Ta₂GeTe (space group Imm2) | DFT (PBE) | volume per atom: 19.8 Å^3/atom